With r2SCAN meta-GGA, we obtain for an In atom (bonded to 6 O; to 5 O without the defect; 2.63 Å from the defect) at interstitial H (charge +1; as a hydroxyl; nearest metals In at 2.6 Å, In at 2.6 Å, In at 2.6 Å, In at 2.7 Å and Zn at 2.8 Å) in amorphous In-Zn oxide (In:Zn = 2:1) (remark: not checked against measurements; a learned potential made the glass; includes a lasting rearrangement of the glass; without the cell's charged background, about 0.2 eV higher per unit of positive charge; with the core hole its sign may differ) an initial-state In 1s binding-energy shift (relative to its element's mean in the defect-free film) of 0.06 eV and an initial-state In 1s binding-energy shift (relative to the same atom without the defect) of 0.03 eV. Calculations on an In atom (bonded to 5 O; to 6 O without the defect; 2.45 Å from the defect) at an O vacancy (charge +2; the missing O was bonded to 4 In; nearest metals In at 2.2 Å, In at 2.4 Å, In at 2.5 Å, In at 2.8 Å and Zn at 3.3 Å) in amorphous In-Ga-Zn oxide (In:Ga:Zn = 3:1:1) with r2SCAN meta-GGA (remark: not checked against measurements; a learned potential made the glass; includes a lasting rearrangement of the glass; without the cell's charged background, about 0.2 eV higher per unit of positive charge; with the core hole its sign may differ) yield an initial-state In 1s binding-energy shift (relative to its element's mean in the defect-free film) of -0.05 eV and an initial-state In 1s binding-energy shift (relative to the same atom without the defect) of 0.04 eV. Calculations on an In atom (bonded to 4 O; to 5 O without the defect; 2.33 Å from the defect) at an O vacancy holding two H (charge +2; as one H on metal and a hydroxyl; the missing O was bonded to 1 In, 1 Ga and 1 Zn; nearest metals Zn at 1.9 Å, Ga at 1.9 Å, In at 2.3 Å, Ga at 3.3 Å and In at 3.7 Å) in amorphous 3:2:1 indium-gallium-zinc oxide with r2SCAN meta-GGA (remark: not checked against measurements; a learned potential made the glass; without the cell's charged background, about 0.2 eV higher per unit of positive charge; with the core hole its sign may differ) yield an initial-state In 1s binding-energy shift (relative to its element's mean in the defect-free film) of 0.53 eV and an initial-state In 1s binding-energy shift (relative to the same atom without the defect) of 0.69 eV. With r2SCAN meta-GGA, we obtain for an In atom (bonded to 6 O; 2.99 Å from the defect) at interstitial H (charge -1; as a hydroxyl; nearest metals Zn at 2.4 Å, In at 2.6 Å, In at 2.9 Å, In at 3.0 Å and In at 3.0 Å) in amorphous In-Zn oxide (In:Zn = 5:1) (remark: not checked against measurements; a learned potential made the glass; the structure isn't a minimum in HSE06; it may ionize in a larger cell; metals trap two of the electrons, and in HSE06 such forms are almost never as stable as charge +1; includes a lasting rearrangement of the glass; without the cell's charged background, about 0.2 eV higher per unit of positive charge; with the core hole its sign may differ) an initial-state In 1s binding-energy shift (relative to its element's mean in the defect-free film) of -0.70 eV and an initial-state In 1s binding-energy shift (relative to the same atom without the defect) of -0.21 eV. With r2SCAN meta-GGA, we obtain for an In atom (bonded to 5 O; to 6 O without the defect; 2.29 Å from the defect) at an O vacancy with one H 2.3 Å away (charge -1; as H on metal; the missing O was bonded to 2 In and 2 Zn; the metals nearest to the vacant site are Zn at 1.6 Å, In at 1.8 Å, Zn at 1.9 Å, In at 2.3 Å and Ga at 3.4 Å) in a-InGaZnO₄ obtained at a quenching rate of 270 K ps⁻¹ (remark: not checked against measurements; a learned potential made the glass; it may ionize in a larger cell; metals trap two of the electrons, and in HSE06 such forms are almost never as stable as charge +1; without the cell's charged background, about 0.2 eV higher per unit of positive charge; with the core hole its sign may differ) an initial-state In 1s binding-energy shift (relative to its element's mean in the defect-free film) of 0.07 eV and an initial-state In 1s binding-energy shift (relative to the same atom without the defect) of 0.31 eV. Calculations on an In atom (bonded to 5 O; 2.13 Å from the defect) at an O vacancy (charge +2; the missing O was bonded to 2 In and 1 Ga; nearest metals In at 2.1 Å, In at 2.7 Å, Ga at 3.0 Å, Ga at 3.0 Å and Ga at 3.2 Å) in non-crystalline In-Ga oxide of metal composition In:Ga = 1:1 with r2SCAN meta-GGA (remark: not checked against measurements; a learned potential made the glass; includes a lasting rearrangement of the glass; without the cell's charged background, about 0.2 eV higher per unit of positive charge; with the core hole its sign may differ) yield an initial-state In 1s binding-energy shift (relative to its element's mean in the defect-free film) of 0.13 eV and an initial-state In 1s binding-energy shift (relative to the same atom without the defect) of -0.03 eV. With r2SCAN meta-GGA, we obtain for an In atom (bonded to 5 O; to 6 O without the defect; 2.13 Å from the defect) at an O vacancy (charge 0; the missing O was bonded to 3 In and 1 Zn; nearest metals In at 1.7 Å, Zn at 1.8 Å, In at 2.1 Å, In at 2.6 Å and Zn at 3.5 Å) in amorphous 2:1:2 indium-gallium-zinc oxide (remark: not checked against measurements; a learned potential made the glass; with the core hole its sign may differ) an initial-state In 1s binding-energy shift (relative to its element's mean in the defect-free film) of 0.03 eV and an initial-state In 1s binding-energy shift (relative to the same atom without the defect) of 0.34 eV. Calculations on an In atom (with a share of the trapped electrons; neighbours O at 2.18, 2.24, 2.29 and 2.33 Å; nearest metal In at 3.00 Å; 2.67 Å from the defect) at an O vacancy holding one H (charge -1; as H on metal; the missing O was bonded to 3 In and 1 Ga; nearest metals In at 2.1 Å, In at 2.2 Å, Ga at 2.5 Å, In at 2.7 Å and In at 3.6 Å) in amorphous In-Ga oxide (In:Ga = 3:1) with r2SCAN meta-GGA (remark: not checked against measurements; a learned potential made the glass; it may ionize in a larger cell; metals trap two of the electrons, and in HSE06 such forms are almost never as stable as charge +1; without the cell's charged background, about 0.2 eV higher per unit of positive charge; with the core hole its sign may differ) yield an initial-state In 1s binding-energy shift (relative to its element's mean in the defect-free film) of 0.40 eV and an initial-state In 1s binding-energy shift (relative to the same atom without the defect) of 0.01 eV. Calculations on an In atom (neighbours O at 2.09, 2.19, 2.21, 2.22 and 2.29 Å; H at 1.87 Å; nearest metal In at 3.02 Å; 1.87 Å from the defect) at an O vacancy with one H 2.6 Å away (charge -1; as H on metal; the missing O was bonded to 4 In; the metals nearest to the vacant site are In at 1.8 Å, In at 2.1 Å, In at 2.3 Å, In at 3.0 Å and In at 3.9 Å) in amorphous In2O3 with r2SCAN meta-GGA (remark: not checked against measurements; a learned potential made the glass; it may ionize in a larger cell; metals trap two of the electrons, and in HSE06 such forms are almost never as stable as charge +1; without the cell's charged background, about 0.2 eV higher per unit of positive charge; with the core hole its sign may differ) yield an initial-state In 1s binding-energy shift (relative to its element's mean in the defect-free film) of -0.07 eV and an initial-state In 1s binding-energy shift (relative to the same atom without the defect) of 0.00 eV. Calculations on an In atom (bonded to 5 O; 2.14 Å from the defect) at an O vacancy (charge +2; the missing O was bonded to 2 In, 1 Ga and 1 Zn; nearest metals In at 2.1 Å, Ga at 2.4 Å, In at 2.7 Å, Zn at 2.7 Å and In at 3.5 Å) in amorphous 2:1:1 indium-gallium-zinc oxide with r2SCAN meta-GGA (remark: not checked against measurements; a learned potential made the glass; without the cell's charged background, about 0.2 eV higher per unit of positive charge; with the core hole its sign may differ) yield an initial-state In 1s binding-energy shift (relative to its element's mean in the defect-free film) of 0.34 eV and an initial-state In 1s binding-energy shift (relative to the same atom without the defect) of 0.24 eV. Calculations on an In atom (bonded to 6 O; 3.17 Å from the defect) at interstitial H (charge -1; as H on metal; nearest metals In at 1.8 Å, Ga at 2.5 Å, Ga at 2.8 Å, Ga at 2.9 Å and Ga at 3.0 Å) in non-crystalline In-Ga oxide of metal composition In:Ga = 2:1 with r2SCAN meta-GGA (remark: not checked against measurements; a learned potential made the glass; usually not the lowest form at this charge; includes a lasting rearrangement of the glass; without the cell's charged background, about 0.2 eV higher per unit of positive charge; with the core hole its sign may differ) yield an initial-state In 1s binding-energy shift (relative to its element's mean in the defect-free film) of -0.66 eV and an initial-state In 1s binding-energy shift (relative to the same atom without the defect) of -0.44 eV. Calculations on an In atom (with a share of the trapped electrons; neighbours O at 2.09, 2.18, 2.19 and 2.33 Å; nearest metal Ga at 2.96 Å; 1.95 Å from the defect) at an O vacancy (charge 0; the missing O was bonded to 3 In and 1 Ga; nearest metals Ga at 1.8 Å, In at 2.0 Å, In at 2.0 Å, In at 2.8 Å and In at 3.6 Å) in non-crystalline In-Ga oxide of metal composition In:Ga = 1:2 with r2SCAN meta-GGA (remark: not checked against measurements; a learned potential made the glass; with the core hole its sign may differ) yield an initial-state In 1s binding-energy shift (relative to its element's mean in the defect-free film) of 0.26 eV and an initial-state In 1s binding-energy shift (relative to the same atom without the defect) of 0.20 eV. With r2SCAN meta-GGA, we obtain for an In atom (bonded to 6 O; 3.99 Å from the defect) at interstitial H (charge -1; as H on metal; nearest metals Zn at 1.6 Å, Zn at 1.7 Å, Ga at 2.5 Å, Zn at 2.5 Å and Ga at 3.0 Å) in amorphous 2:1:3 indium-gallium-zinc oxide (remark: not checked against measurements; a learned potential made the glass; usually not the lowest form at this charge; without the cell's charged background, about 0.2 eV higher per unit of positive charge; with the core hole its sign may differ) an initial-state In 1s binding-energy shift (relative to its element's mean in the defect-free film) of -0.23 eV and an initial-state In 1s binding-energy shift (relative to the same atom without the defect) of -0.05 eV. Calculations on an In atom (bonded to 6 O; 3.53 Å from the defect) at interstitial H (charge -1; as a hydroxyl; nearest metals Zn at 2.5 Å, In at 2.6 Å, In at 2.8 Å, In at 2.9 Å and In at 3.3 Å) in amorphous 10:1:1 indium-gallium-zinc oxide with r2SCAN meta-GGA (remark: not checked against measurements; a learned potential made the glass; it may ionize in a larger cell; metals trap two of the electrons, and in HSE06 such forms are almost never as stable as charge +1; without the cell's charged background, about 0.2 eV higher per unit of positive charge; with the core hole its sign may differ) yield an initial-state In 1s binding-energy shift (relative to its element's mean in the defect-free film) of -0.17 eV and an initial-state In 1s binding-energy shift (relative to the same atom without the defect) of -0.05 eV. With r2SCAN meta-GGA, we obtain for an In atom (bonded to 5 O; to 6 O without the defect; 2.57 Å from the defect) at an O vacancy (charge 0; the missing O was bonded to 1 In and 3 Zn; nearest metals Zn at 1.6 Å, Zn at 1.8 Å, Zn at 1.8 Å, In at 2.6 Å and Zn at 3.1 Å) in non-crystalline In-Zn oxide of metal composition In:Zn = 1:3 (remark: not checked against measurements; a learned potential made the glass; with the core hole its sign may differ) an initial-state In 1s binding-energy shift (relative to its element's mean in the defect-free film) of 0.25 eV and an initial-state In 1s binding-energy shift (relative to the same atom without the defect) of 0.26 eV.